Computed values

When BaB12H12 (P31c) is calculated with r2SCAN, the hole mass (in the ab plane) is 10 m_e and the hole mass (along c) is 9.4 m_e.
We ran r2SCAN on tetragonal Y2MoSiO8 (I-4) and found that its hole mass (in the ab plane) is 7.3 m_e and its hole mass (along c) is 6.4 m_e.
We ran r2SCAN+U+rVV10 on trigonal RbNiIrCl6 (P312) and found that its hole mass (in the ab plane) is 6.1 m_e and its hole mass (along c) is 11 m_e.
When tetragonal Al2Np2O5 (P4/mmm) is calculated with r2SCAN, the hole mass (in the ab plane) is 0.78 m_e.
When monoclinic Li4CoPoO6 (C2) is calculated with r2SCAN+U, the hole mass (along b) is 1.6 m_e, the hole mass (at 6° from a) is 3.3 m_e and the hole mass (at 6° from the normal to the ab plane) is 13 m_e.
We ran r2SCAN on tetragonal K2TlCd2F7 (I4/mmm) and found that its hole mass (in the ab plane) is 1.4 m_e.
When monoclinic RbCdScS3 (P21/m) is calculated with r2SCAN+rVV10, the hole mass (at 10° from [101]) is 0.93 m_e, the hole mass (along b) is 1.1 m_e and the hole mass (at 2° from [10−1]) is 4.0 m_e.
When Rb2SiSe3 (C2/m) is calculated with r2SCAN+rVV10, the hole mass (along b) is 1.6 m_e, the hole mass (at 4° from the normal to the ab plane) is 1.9 m_e and the hole mass (at 4° from a) is 4.1 m_e.
When SrLa2O4 (Cmcm) is calculated with r2SCAN, the hole mass (along c) is 0.84 m_e, the hole mass (along a) is 15 m_e and the hole mass (along b) is 18 m_e.
When C4H12N18O4Zn (P21/c) is calculated with r2SCAN+rVV10, the hole mass (along c) is 3.0 m_e and the hole mass (along b) is 28 m_e.
We ran r2SCAN+U on mullite-type Bi2Fe4O9 and found that its hole mass (along b) is 2.1 m_e, its hole mass (along a) is 2.8 m_e and its hole mass (along c) is 4.0 m_e.
We ran r2SCAN+rVV10 on orthorhombic Cd(NO3)2·4H2O (Fdd2) and found that its hole mass (along b) is 18 m_e and its hole mass (along a) is 20 m_e.
We ran r2SCAN+rVV10 on trigonal Sc2CF2 (P-3m1) and found that its hole mass (in the ab plane) is 1.3 m_e.
When SrCaCr2O8 (I-4m2) is calculated with r2SCAN, the hole mass (in the ab plane) is 4.3 m_e and the hole mass (along c) is 10 m_e.
We ran r2SCAN+rVV10 on rhombohedral CsPaP2 (R-3m) and found that its hole mass (in the ab plane) is 1.1 m_e and its hole mass (along c) is 2.3 m_e.
When orthorhombic samarium oxyfluoride (SmOF) (Pnma) is calculated with r2SCAN, the hole mass (along c) is 1.3 m_e, the hole mass (along b) is 1.3 m_e and the hole mass (along a) is 3.3 m_e.
We ran r2SCAN on SrCuF4 (I41/a) and found that its hole mass (in the ab plane) is 29 m_e.
We ran r2SCAN+rVV10 on triclinic ordered ReSe0.5S1.5 (P-1) and found that its hole mass (at 16° from [11−1]) is 0.95 m_e, its hole mass (at 18° from [111]) is 1.2 m_e and its hole mass (at 15° from a) is 2.2 m_e.
When monoclinic C6H6Cl2KNO3S (P21/c) is calculated with r2SCAN+rVV10, the hole mass (along c) is 22 m_e.
When orthorhombic BaCe2ZnN4 (Cmcm) is calculated with r2SCAN, the hole mass (along a) is 1.0 m_e, the hole mass (along b) is 1.8 m_e and the hole mass (along c) is 5.2 m_e.
We ran r2SCAN+rVV10 on AlSiAsS (P3m1) and found that its hole mass (in the ab plane) is 2.8 m_e and its hole mass (along c) is 0.21 m_e.
When trigonal RaMgPH (P3m1) is calculated with r2SCAN, the hole mass (in the ab plane) is 0.87 m_e and the hole mass (along c) is 2.9 m_e.
When monoclinic strontium aluminum fluoride (SrAlF5) (P21/c) is calculated with r2SCAN, the hole mass (across that direction) is 30 m_e.
We ran r2SCAN+rVV10 on BaAc2MnS5 (I4/mcm) and found that its hole mass (in the ab plane) is 3.9 m_e and its hole mass (along c) is 1.7 m_e.
When monoclinic CrBr2·2H2O (C2/m) is calculated with r2SCAN+U+rVV10, the hole mass (at 20° from [10−1]) is 1.1 m_e, the hole mass (at 16° from [101]) is 2.8 m_e and the hole mass (along b) is 15 m_e.
We ran r2SCAN on AgAl(SeO4)2 (C2/m) and found that its hole mass (at 11° from c) is 4.4 m_e, its hole mass (along b) is 6.6 m_e and its hole mass (at 11° from the normal to the bc plane) is 14 m_e.
When RaCO3 (Pnma) is calculated with r2SCAN, the hole mass (along b) is 2.1 m_e, the hole mass (along c) is 3.5 m_e and the hole mass (along a) is 27 m_e.
When monoclinic K3Na2LiTeO6 (Cc) is calculated with r2SCAN, the hole mass (at 19° from a) is 5.1 m_e, the hole mass (at 19° from the normal to the ab plane) is 12 m_e and the hole mass (along b) is 39 m_e.
We ran r2SCAN+rVV10 on monoclinic C10H22O2 (P21/c) and found that its hole mass (along b) is 6.2 m_e, its hole mass (along a) is 9.3 m_e and its hole mass (normal to the ab plane) is 13 m_e.
When RbKNa2Te2 (P4mm) is calculated with r2SCAN+rVV10, the hole mass (in the ab plane) is 1.1 m_e.
When monoclinic TlSeS (C2) is calculated with r2SCAN+rVV10, the hole mass (at 13° from a) is 0.25 m_e, the hole mass (along b) is 0.51 m_e and the hole mass (at 13° from the normal to the ab plane) is 0.80 m_e.
When triclinic C12H8O3S (P-1) is calculated with r2SCAN+rVV10, the hole mass (at 9° from [10−1]) is 5.0 m_e, the hole mass (at 9° from the normal to the ac plane) is 11 m_e and the hole mass (at 10° from [101]) is 15 m_e.